Computed values

## Mo$_{x}$W$_{1-x}$Te$_{2}$ (x = 0.75)/WSTe van der Waals heterostructure
HSE06 with r²SCAN's spin-orbit shift results
calculated energy gap of WSTe: 1.65 eV
calculated energy gap of Mo$_{0.75}$W$_{0.25}$Te$_{2}$: 1.33 eV

## MoSe$_{2}$/TiNBr van der Waals heterostructure
HSE06 with r²SCAN's spin-orbit shift results
remark: unreliable, as it has next to no gap
calculated energy gap of TiNBr: 1.60 eV
calculated energy gap of MoSe$_{2}$: 1.79 eV

## InOBr/GaSe van der Waals heterostructure
HSE06 with r²SCAN's spin-orbit shift results
calculated energy gap of GaSe: 2.98 eV
calculated energy gap of InOBr: 3.65 eV

## MoTeSe/Mo$_{x}$W$_{1-x}$Se$_{2}$ (x = 0.25) van der Waals heterostructure
HSE06 with r²SCAN's spin-orbit shift results
calculated energy gap of Mo$_{0.25}$W$_{0.75}$Se$_{2}$: 1.74 eV
calculated energy gap of MoTeSe: 1.59 eV

## Sb$_{2}$Te$_{2}$Se/SnS van der Waals heterostructure
HSE06 with r²SCAN's spin-orbit shift results
calculated energy gap of SnS: 2.13 eV
calculated energy gap of Sb$_{2}$Te$_{2}$Se: 0.762 eV

## MoTe$_{2}$/WSeS van der Waals heterostructure
HSE06 with r²SCAN's spin-orbit shift results
calculated energy gap of WSeS: 1.90 eV
calculated energy gap of MoTe$_{2}$: 1.37 eV

## MoSe$_{2}$/GaTe van der Waals heterostructure
HSE06 with r²SCAN's spin-orbit shift results
calculated energy gap of GaTe: 2.11 eV
calculated energy gap of MoSe$_{2}$: 1.79 eV

## antimonene/In2Se3-oct van der Waals heterostructure
HSE06 with r²SCAN's spin-orbit shift results
remark: unreliable, as it has next to no gap
calculated energy gap of In$_{2}$Se$_{3}$-oct: 1.50 eV
calculated energy gap of antimonene: 1.47 eV

## Bi2Se3 on MgPSe3
HSE06 with r²SCAN's spin-orbit shift results
calculated energy gap of MgPSe$_{3}$: 3.04 eV
calculated energy gap of Bi$_{2}$Se$_{3}$: 0.915 eV

## InSe/MoS$_{2}$ van der Waals heterostructure
HSE06 with r²SCAN's spin-orbit shift results
calculated energy gap of MoS$_{2}$: 2.07 eV
calculated energy gap of InSe: 2.39 eV

## ZrNCl on SnSe
HSE06 with r²SCAN's spin-orbit shift results
remark: unreliable, as it has next to no gap
calculated energy gap of SnSe: 1.51 eV
calculated energy gap of ZrNCl: 2.88 eV

## In2Se3-tet/MoSe$_{2}$ van der Waals heterostructure
HSE06 with r²SCAN's spin-orbit shift results
calculated energy gap of MoSe$_{2}$: 1.79 eV
calculated energy gap of In$_{2}$Se$_{3}$-tet: 1.50 eV

## SrFI on BiClTe
HSE06 with r²SCAN's spin-orbit shift results
calculated energy gap of BiClTe: 1.54 eV
calculated energy gap of SrFI: 5.42 eV

## InSe/GaSe van der Waals heterostructure
HSE06 with r²SCAN's spin-orbit shift results
calculated energy gap of GaSe: 2.98 eV
calculated energy gap of InSe: 2.39 eV

## CdBr2 on BiBrTe
HSE06 with r²SCAN's spin-orbit shift results
calculated energy gap of BiBrTe: 1.41 eV
calculated energy gap of CdBr$_{2}$: 4.38 eV

## SnS on GeSe
HSE06 with r²SCAN's spin-orbit shift results
calculated energy gap of GeSe: 1.82 eV
calculated energy gap of SnS: 2.13 eV

## GeI$_{2}$/ZrS$_{3}$ van der Waals heterostructure
HSE06 with r²SCAN's spin-orbit shift results
calculated energy gap of ZrS$_{3}$: 2.01 eV
calculated energy gap of GeI$_{2}$: 2.66 eV

## CaI2 on MoSeTe
HSE06 with r²SCAN's spin-orbit shift results
calculated energy gap of MoSeTe: 1.59 eV
calculated energy gap of CaI$_{2}$: 4.65 eV

## BiTeI/WSi$_{2}$N$_{4}$ van der Waals heterostructure
HSE06 with r²SCAN's spin-orbit shift results
calculated energy gap of WSi$_{2}$N$_{4}$: 2.73 eV
calculated energy gap of BiTeI: 1.17 eV

## InOBr on Mo0.5W0.5Se2
HSE06 with r²SCAN's spin-orbit shift results
calculated energy gap of Mo$_{0.5}$W$_{0.5}$Se$_{2}$: 1.76 eV
calculated energy gap of InOBr: 3.65 eV

## MoS2 on PtSe2
HSE06 with r²SCAN's spin-orbit shift results
calculated energy gap of PtSe$_{2}$: 1.74 eV
calculated energy gap of MoS$_{2}$: 2.07 eV

## Mg(OH)$_{2}$/Mo$_{x}$W$_{1-x}$S$_{2}$ (x = 0.5) van der Waals heterostructure
HSE06 with r²SCAN's spin-orbit shift results
calculated energy gap of Mo$_{0.5}$W$_{0.5}$S$_{2}$: 2.05 eV
calculated energy gap of Mg(OH)$_{2}$: 4.69 eV

## MoSe$_{2}$/Sb$_{2}$Te$_{3}$ van der Waals heterostructure
HSE06 with r²SCAN's spin-orbit shift results
calculated energy gap of Sb$_{2}$Te$_{3}$: 0.718 eV
calculated energy gap of MoSe$_{2}$: 1.79 eV

## ZrS$_{2}$/Mo$_{x}$W$_{1-x}$Te$_{2}$ (x = 0.25) van der Waals heterostructure
HSE06 with r²SCAN's spin-orbit shift results
remark: unreliable, as it has next to no gap
calculated energy gap of Mo$_{0.25}$W$_{0.75}$Te$_{2}$: 1.22 eV
calculated energy gap of ZrS$_{2}$: 1.98 eV

## WSTe on WSSe
HSE06 with r²SCAN's spin-orbit shift results
calculated energy gap of WSSe: 1.90 eV
calculated energy gap of WSTe: 1.65 eV

## Mo0.75W0.25Te2 on WSeS
HSE06 with r²SCAN's spin-orbit shift results
calculated energy gap of WSeS: 1.90 eV
calculated energy gap of Mo$_{0.75}$W$_{0.25}$Te$_{2}$: 1.33 eV

## WTeS/GeS van der Waals heterostructure
HSE06 with r²SCAN's spin-orbit shift results
calculated energy gap of GeS: 2.38 eV
calculated energy gap of WTeS: 1.65 eV

## ScOBr/WSTe van der Waals heterostructure
HSE06 with r²SCAN's spin-orbit shift results
calculated energy gap of WSTe: 1.65 eV
calculated energy gap of ScOBr: 4.83 eV

## SnS2 on PtTeS
HSE06 with r²SCAN's spin-orbit shift results
calculated energy gap of PtTeS: 1.23 eV
calculated energy gap of SnS$_{2}$: 2.46 eV

## MoTeSe/MoSe$_{2}$ van der Waals heterostructure
HSE06 with r²SCAN's spin-orbit shift results
calculated energy gap of MoSe$_{2}$: 1.79 eV
calculated energy gap of MoTeSe: 1.59 eV

## PtTeS/PtS$_{2}$ van der Waals heterostructure
HSE06 with r²SCAN's spin-orbit shift results
calculated energy gap of PtS$_{2}$: 2.62 eV
calculated energy gap of PtTeS: 1.23 eV

## LaOBr/HfSe$_{2}$ van der Waals heterostructure
HSE06 with r²SCAN's spin-orbit shift results
calculated energy gap of HfSe$_{2}$: 1.13 eV
calculated energy gap of LaOBr: 5.54 eV